Calculated properties

Formula  Theory  Remark  E_th (thermochemical, 0 K) [eV]
gas-phase reaction e + MoH → Mo⁺ + H + 2e  CCSD(T)//ωB97X-D3(BJ)  not checked against measurements  9.41